DFT results

ωB97M(2)//PBE0-D3(BJ) run on gas-phase reaction Cu(EtCp)2 → Cu(EtCp) + EtCp (remark: not checked against measurements; the functionals disagree widely) finished: bond dissociation energy at 298 K (as an enthalpy) = 221.8 kJ mol⁻¹